First-principles data

In the lab, CaF2 (Pnma) shows a bulk modulus of 74.5 GPa (PbCl2 type). According to r2SCAN+rVV10, CaF2 (calcium fluoride) (Pnma) has a bulk modulus of 92 GPa.
According to r2SCAN meta-GGA, Ba3V2O8 (R-3m) has a bulk modulus of 79 GPa.
According to r2SCAN+rVV10, HfTa2Se6 (hafnium tantalum selenide) (C2/m) has a bulk modulus of 41 GPa.
At the r2SCAN meta-GGA level, YO (yttrium oxide) (Fm-3m) shows a bulk modulus of 155 GPa.
At the r2SCAN meta-GGA level, Fe2Co3 intermetallic (I4/mmm) shows a bulk modulus of 202 GPa.
According to r2SCAN meta-GGA, Hf3Si2 (hafnium silicide) (P4/mbm) has a bulk modulus of 150 GPa.
According to r2SCAN meta-GGA, LaMnSi2 (Cmcm) has a bulk modulus of 85 GPa.
According to r2SCAN meta-GGA, Zr2GeTe (R3m) has a bulk modulus of 102 GPa.